First-principles data

When an O atom (bonded to 2 Ga and 1 Zn; 3.95 Å from the defect) at an O vacancy (charge +2; the missing O was bonded to 1 In, 1 Ga and 1 Zn; nearest metals Zn at 1.7 Å, Ga at 1.9 Å, In at 2.3 Å, Ga at 3.5 Å and Ga at 3.8 Å) in amorphous In-Ga-Zn oxide (In:Ga:Zn = 2:3:1) is calculated with r2SCAN (remark: not checked against measurements; a learned potential made the glass; without the cell's charged background, about 0.2 eV higher per unit of positive charge; with the core hole its sign may differ), the ΔE$_{B}$(O 1s, initial state) with respect to the pristine-film O average is 0.40 eV and the initial-state ΔBE(O 1s) vs. the same atom without the defect is 0.18 eV.

When a V_N carrying 2 extra H atoms near the Si$_{3}$N$_{4}$ interface with the polar faces of Al$_{0.25}$Ga$_{0.75}$N (d = 1.2 Å into a-Si$_{3}$N$_{4}$ from the metal-polar (0001) Al$_{0.25}$Ga$_{0.75}$N interface (#1)) is calculated with HSE06 (remark: one site in one model; this method missed its lab check), the E(+1/-1) − E$_{V}$, with E$_{V}$ of Al$_{0.25}$Ga$_{0.75}$N is 3.50 eV.